First-principles data

Formula, System, Theory, Remark, Result
bare (0001)-oriented ruthenium surface, "ordered monolayer of the sulfonic acid C8H18O3S (R-SO3H → RSO3* + ½ H2, R = octyl), 1-molecule cell, 3.97 molecules/nm²", rev-vdW-DF2, -, number of gauche dihedrals in the tail chains 0 per cell; average number of bonds to the surface 3 per molecule; average length of the bonds between the molecule's oxygen and surface ruthenium 2.22 Å
InGaZnO4 (amorphous), "O atom (bonded to 3 In and 1 Zn at 1.91 to 2.27 Å), quenched structure 4, no defects", r2SCAN with semicore states, such values missed their lab check; a learned potential made the glass, ¹⁷O quadrupole coupling C_Q (eQV_zz/h) 2.38 MHz